First-principles data

Crystal	Space group	Method	Formation energy [eV per atom]
SnPbSi₂	P3m1	LDA	0.30
Co₂CuAg	P6̄m2	PBEsol	0.36